Simulation summary

crystal, space group, system, method, remark, result
Ru_4 cluster on α-cristobalite SiO₂(101) functionalized with F at 4.9 per nm², -, "lowest-lying isomer found, unreacted with the support", r2SCAN+rVV10, this method missed its lab check; rests on an intact structure that is metastable against reacting with the surface; the program warned about an electronic state, energy released per atom when isolated adatoms aggregate into the cluster (positive if exothermic) 2.42 eV; ΔE for detaching one adatom to infinite separation on the surface 3.38 eV; energy per metal atom referenced to the bulk phase of the metal 3.74 eV; mean adsorption energy per atom relative to free atoms (positive = exothermic) 2.93 eV; energy cost of dividing into two surface-bound clusters with 2 and 2 atoms 5.14 eV
gaseous Cu(OtBu), -, name: (tert-butoxo)copper, binary-encounter-Bethe (BEB) theory on Hartree-Fock orbitals with an ωB97M-V threshold, not checked against measurements; Hartree-Fock's electronic state may differ from DFT's, σ_max (total electron-impact ionization) 15.4 Å²; E(σ_max) for electron-impact ionization 90 eV
a-HfO₂ with an OH site density of 6.7 sites/nm², -, "reaction O-H* + HfCp(NMe2)3 → O-Hf(C5H5)(NMe2)2* + HNMe2 (HfCp(NMe2)3 = (cyclopentadienyl)tris(dimethylamido)hafnium) at a full inhibitor layer of butylamine (bound by BuNH2 + OH* → C4H10N* + H2O; 4.2 per nm²), less one molecule per cell,, surface cell area 1.19 nm², p = 10 Pa", transition-state theory on optB88-vdW//r2SCAN+rVV10, "not checked against measurements; a surface atom is drawn up, over an unknown barrier; from a constrained structure, not a true saddle; one patch of a glass that a learned potential made; the top may be a constrained point on the way into the layer; with estimated vibrations", "log10 k_fwd (k_fwd in s⁻¹, adsorbed reactant) at 250 °C -4.2"
cubic TiN, #225, Mo-for-Ti substitution, optB86b-vdW on r2SCAN geometries, not checked against measurements, solution energy of Mo relative to bulk Mo and bulk Ti 3.03 eV